Computed values

[r²SCAN+rVV10] CsCd2F5·2H2O in Immm: volume = 12.1 A^3/atom